{"formula": "Cd4LaY", "sg": "F-43m, No. 216", "xc": "PET-OMAD-S (machine-learned potential)", "mean atomic volume [Å3/atom]": 24}
{"formula": "La2IrTe", "sg": "R-3m, No. 166", "xc": "HSE06 hybrid DFT", "mean atomic volume [Å3/atom]": 30}
{"formula": "ordered TiSi0.5Ge1.5", "sg": "Cm, No. 8", "xc": "r2SCAN meta-GGA", "formation energy from the elements [eV per atom]": -0.2}
{"formula": "MgZrTeO6", "sg": "P312, No. 149", "xc": "PET-MAD-S 1.6+D3(BJ) (machine-learned potential)", "mean atomic volume [Å3/atom]": 12}
{"formula": "ScRuCo2C", "sg": "P4/mmm", "case": "+2% biaxial strain in the (001) plane", "xc": "WC", "magnetic moment [Bohr magnetons per atom]": 0.2}
{"formula": "Ag2CdSiSeTe3", "sg": "Cm, No. 8", "case": "-3.6% biaxial strain in the (100) plane", "xc": "mBJ", "calculated lowest direct band-gap energy E_dir [eV]": 1.073}
{"formula": "NbAg", "sg": "P4/nmm, No. 129", "xc": "revTPSS", "DOS within ~0.2 eV of E_F [states/eV per atom]": 0.753}
{"formula": "ordered Sr2Cd0.5Hg0.5As2", "sg": "Cm, No. 8", "xc": "DFT (PBEsol)", "remark": "without LO-TO splitting", "top zone-centre optical mode [cm-1]": 182}